Q: What does r2SCAN + T-matrix and Boltzmann transport give for the B_As defect in zinc-blende GaAs (-2 charge state, excluding phonon scattering by free carriers) (remark: this method missed its lab check on dopants that give free carriers; the defect's scattering is probably a little low)?
A: The phononic thermal conductivity at 300 K with 1 × 10¹⁷ defects per cubic centimeter is 42.5 W/(m·K), the lattice thermal conductivity (LTC) with 1 × 10^18 defects/cm^3 at T = 300 K is 42.3 W/(m·K), the κ_L at 300 K with 1 × 10¹⁹ defects/cm³ is 40.5 W/(m·K), the 300 K lattice thermal conductivity at a defect density of 1E20 cm-3 is 31.5 W/(m·K) and the 300 K lattice thermal conductivity at a defect density of 1E21 cm-3 is 16.1 W/(m·K).

Task: estimate the LAK on r2SCAN geometries result for an O atom (bonded to 2 In and 2 Zn; 2.77 Å from the defect) at an O vacancy holding one H (charge -1; as H on metal; the missing O was bonded to 2 In and 2 Zn; nearest metals Zn at 1.9 Å, In at 2.1 Å, In at 2.1 Å, Zn at 2.5 Å and In at 3.2 Å) in a-InGaZnO (In:Ga:Zn = 5:1:6) (remark: such values missed their lab check; a learned potential made the glass; it may ionize in a larger cell; metals trap two of the electrons, and in HSE06 such forms are almost never as stable as charge +1).
Answer: oxygen-17 quadrupolar coupling C_Q 1.82 MHz

Task: estimate the r2SCAN on HSE06 geometries result for a nearest-neighbor F_i–V_Ga pair in wurtzite GaN in P63mc, No. 186 (charge +1, spin 3/2, about C3v symmetry, nucleus: Ga with 4 N at 1.94 to 1.95 Å, 3.46 Å from the atom with the most spin, mean of 3 alike) (remark: a state with opposed spins is lower; the ground state is unsure; the isotropic part lacks core polarization; in a test radical the isotropic part was over 25% off the all-electron value).
Answer: A_iso(⁶⁹Ga) -2.95 MHz and anisotropic part (A∥ − a_iso)/2 of the ⁶⁹Ga hyperfine interaction 0.23 MHz

Task: estimate the r2SCAN+rVV10 result for polar orthorhombic (Pca21) ZrO2 with Sc on 6.25% of the cation sites and compensating vacancies on 1.56% of the O sites ((001) film at -3% biaxial strain, one quasi-random Zr30Sc2O63 cell) (remark: not checked against measurements).
Answer: mean static dielectric constant at fixed strain 23.1, ε_⊥ (static, normal to the film plane, fixed strain) 27.2, tr(ε_∞)/3 5.02, clamped static relative permittivity along a (long axis) 19.3, κ along b (static, fixed strain) 22.8 and κ along the polar axis c (static, fixed strain) 27.2